Computed values

| crystal | symmetry | case | functional | remark | result |
|---|---|---|---|---|---|
| 4H-CSi | P63mc, hexagonal | aluminum–boron defect pair (Al_Si–B_Si), 4H polytype, charge state 0, point group Cs | HSE06 at r2SCAN's lattice | the structure may be metastable in r2SCAN | interatomic distance d_B–C from the defect B, averaged over 2 adjacent C atoms 1.618 Å |
| θ-Al2O3 | C2/m | Ga migration by the interstitial mechanism, path: the lowest for long-range travel along one line, charge +1 | r²SCAN | a rival form or path lies close; not checked against measurements | migration volume (positive if pressure raises the barrier) -1.5 Å3; dE_m/dε for in-plane biaxial strain, (001) plane (ε > 0 in tension) -55 meV/%; strain derivative of the migration barrier for uniaxial stress along [100] (tensile strain positive) 13 meV/% |
| V-on-W substitutional defect in freestanding 1L-WSe2 (2H, biaxial strain ε = +4%) | - | - | HSE06 | such sites, shapes and spins missed their lab check | nearest-neighbour V–Se distance in charge state -1 2.53 Å; Bader charge on V (q = -1) 1.33 e |
| single Ta atom on suspended single-layer 1T-PtS2 with one V_S in the top face | - | - | HSE06+rVV10 on r2SCAN+rVV10 geometries | not checked against measurements; may not be converged; a trap on the path costs more to leave; from below, a trap on the path costs more to leave; assumes that the spin changes freely | energy barrier for penetration through the sheet from above, measured from the landing site 3.75 eV; through-layer migration barrier for an atom landing on the lower face, relative to its landing site 0.13 eV |
| electron-impact ion-pair formation from gas-phase BH2(NH2) giving BH(NH2)⁺ and H⁻ | - | - | PBE0-D3(BJ)//ωB97X-D3(BJ) | not checked against measurements | thermodynamic threshold (T = 0 K) 10.80 eV |
| gas-phase dissociative ionization e⁻ + MoCp2(OMe) → MoCp(OMe)⁺ + Cp + 2 e⁻ | - | - | r2SCAN-D4//ωB97X-D3(BJ) | not checked against measurements | thermodynamic threshold (T = 0 K) 8.95 eV |
| HfSi | Pnma, orthorhombic | Hf on Si's site paired with one Si vacancy | PBEsol + transition-state theory with r2SCAN vibrations | the same calculation in r2SCAN missed its lab check on diffusion in compounds | log10 Dd ∥ b (defect diffusivity in cm²/s, T = 300 °C) -19.4 |
| Cu2O(100) with 5.6 bridging OH per 100 Å² (model for the native oxide on copper) | - | reaction Ru(EtCp)2 → C14H17Ru* + H* (by C-H scission; Ru(EtCp)2 = bis(ethylcyclopentadienyl)ruthenium) at a full inhibitor layer of butylphosphonic acid (bound by BuPO3H2 + OH* → PC4H10O3* + H2O; 5.6 per nm²), less one molecule per cell,, lateral cell area 1.43 nm², under 10 Pa of gas | transition-state theory on rev-vdW-DF2//r2SCAN+rVV10 | not checked against measurements; a surface atom is drawn up, over an unknown barrier; from a constrained structure, not a true saddle; the final products' energy is unknown; the reference layer relaxed to a lower form; with estimated vibrations | lg(r_net / s⁻¹) per site, competing pathways excluded, T = 150 °C -34.4; lg(r_net / s⁻¹) per site, competing pathways excluded, T = 250 °C -27.9; lg(r_net / s⁻¹) per site, competing pathways excluded, T = 350 °C -23.5 |